DFT results

According to HSE06, Ga₅AlAs₄Sb₂ in P3m1 (-1.2% biaxial strain in the (0001) plane) has a calculated band gap of 0.49 eV.
At the CAM-B3LYP level, K2NaUI6 in Fm-3m (remark: doubtful: differences from other cells or methods may come from unequal k-meshes, smearings or other settings) shows a calculated band gap of 5.41 eV.